First-principles data

When orthorhombic C3H6Cl4N3O2P3 (Cmc2_1) is calculated with r²SCAN + SOC, the spin-orbit-induced spin splitting in the valence band is 0.00 meV and the conduction-band spin splitting Δ_c is 0.00 meV.
We ran r²SCAN + SOC on Sc2MoO6 (P42/mnm) and found that its spin-orbit-induced spin splitting in the valence band is 0.00 meV, its VB spin-splitting coefficient α is 0.00 eV Å, its conduction-band spin splitting Δ_c is 0.00 meV and its coefficient α of the linear-in-k spin splitting in the conduction band is 0.00 eV Å.
We ran r²SCAN + SOC on monoclinic C10H15NO (P2_1) and found that its spin-orbit-induced spin splitting in the valence band is 0.00 meV and its conduction-band spin splitting Δ_c is 0.00 meV.
When monoclinic K2CeMgS4 (potassium cerium magnesium sulfide) (P2/m) is calculated with r²SCAN + SOC, the spin-orbit-induced spin splitting in the valence band is 0.00 meV, the VB spin-splitting coefficient α is 0.00 eV Å, the conduction-band spin splitting Δ_c is 0.00 meV and the coefficient α of the linear-in-k spin splitting in the conduction band is 0.00 eV Å.
We ran r²SCAN + SOC on triclinic Cs2PdN2O4Cl2 (P-1) and found that its spin-orbit-induced spin splitting in the valence band is 0.00 meV, its VB spin-splitting coefficient α is 0.00 eV Å, its conduction-band spin splitting Δ_c is 0.00 meV and its coefficient α of the linear-in-k spin splitting in the conduction band is 0.00 eV Å.
We ran r²SCAN + SOC on K3NaP2O7 (C2221) and found that its spin-orbit-induced spin splitting in the valence band is 3 meV and its conduction-band spin splitting Δ_c is 0.00 meV.
When trigonal CsNbMoO6 (cesium niobium molybdenum oxide) (P3) is calculated with r²SCAN + SOC, the spin-orbit-induced spin splitting in the valence band is 0.00 meV and the conduction-band spin splitting Δ_c is 47 meV.
When Y(SeO3)Cl (Pnma) is calculated with r²SCAN + SOC, the spin-orbit-induced spin splitting in the valence band is 0.00 meV, the VB spin-splitting coefficient α is 0.00 eV Å, the conduction-band spin splitting Δ_c is 0.00 meV and the coefficient α of the linear-in-k spin splitting in the conduction band is 0.00 eV Å.
When orthorhombic Rb2PdMoS4 (rubidium palladium molybdenum sulfide) (Fddd) is calculated with r²SCAN + SOC, the spin-orbit-induced spin splitting in the valence band is 0.00 meV, the VB spin-splitting coefficient α is 0.00 eV Å, the conduction-band spin splitting Δ_c is 0.00 meV and the coefficient α of the linear-in-k spin splitting in the conduction band is 0.00 eV Å.
When monoclinic CsNaAgH3 (cesium sodium silver hydride) (P2_1/m) is calculated with r²SCAN + SOC, the spin-orbit-induced spin splitting in the valence band is 0.00 meV, the VB spin-splitting coefficient α is 0.00 eV Å, the conduction-band spin splitting Δ_c is 0.00 meV and the coefficient α of the linear-in-k spin splitting in the conduction band is 0.00 eV Å.
We ran r²SCAN + SOC on monoclinic Cs-Cd-Zn-Pb compound Cs4CdZnPb2 (C2/m) and found that its spin-orbit-induced spin splitting in the valence band is 0.00 meV, its VB spin-splitting coefficient α is 0.00 eV Å, its conduction-band spin splitting Δ_c is 0.00 meV and its coefficient α of the linear-in-k spin splitting in the conduction band is 0.00 eV Å.
When rhombohedral Cs3Tl3CaCl8 (cesium thallium calcium chloride) (R-3m) is calculated with r²SCAN + SOC, the spin-orbit-induced spin splitting in the valence band is 0.00 meV, the VB spin-splitting coefficient α is 0.00 eV Å, the conduction-band spin splitting Δ_c is 0.00 meV and the coefficient α of the linear-in-k spin splitting in the conduction band is 0.00 eV Å.